First-principles data

| formula | space group | functional | maximum zone-centre phonon frequency ω_max of the modelled cell [cm⁻¹] |
|---|---|---|---|
| Sn2SeS | Pm | DFT (LDA) | 246.3 |